DFT results

## C₂₃H₂₈N₂O₅ (C2)
r2SCAN+rVV10 shifted to the HSE06 gap results
static refractive index n(0): 1.66
high-frequency relative permittivity: 2.77
optical constant n at 589 nm: 1.69
birefringence in the long-wavelength limit: 0.127
optical anisotropy Δn (589 nm): 0.135
Vd: 34

## KNaPtF₆ (P312)
r2SCAN shifted to the HSE06 gap results
ordinary-ray index of refraction at a wavelength of 589 nm: 1.50
index of refraction along c at a wavelength of 589 nm: 1.48